First-principles data

4H-CSi, Mo_Si, 4H polytype, charge -1, spin 3/2, on the quasi-cubic site of Si, about Cs symmetry, nucleus: Si with 4 C at 1.84 to 1.90 Å, 3.09 Å from the atom with the most spin, mean of 2 alike; PBEsol on HSE06 geometries (remark: the isotropic part lacks core polarization); isotropic ²⁹Si hyperfine parameter A_iso -23.1 MHz; silicon-29 dipolar hyperfine coupling constant (A∥ − A_iso)/2 -0.82 MHz
Si, Pt_Si-S_Si pair, charge -1, spin 1/2, about Cs symmetry, nucleus: Si with 1 S at 2.20 Å and 3 Si at 2.32 to 2.39 Å, 3.73 Å from the atom with the most spin, mean of 2 alike; DD-PBE0 on HSE06 geometries (remark: this charge is never the stable one; the isotropic part lacks core polarization); isotropic ²⁹Si hyperfine parameter A_iso -14.9 MHz; silicon-29 dipolar hyperfine coupling constant (A∥ − A_iso)/2 -1.12 MHz
beta-Si3N4 [P63/m], Pb on Si's site, charge -1, spin 1/2, about Cs symmetry, nucleus: Si with 4 N at 1.66 to 1.77 Å, 3.08 Å from the atom with the most spin, mean of 2 alike; r2SCAN on HSE06 geometries (remark: this charge is never the stable one; the isotropic part lacks core polarization); isotropic ²⁹Si hyperfine parameter A_iso 5.34 MHz; silicon-29 dipolar hyperfine coupling constant (A∥ − A_iso)/2 -1.25 MHz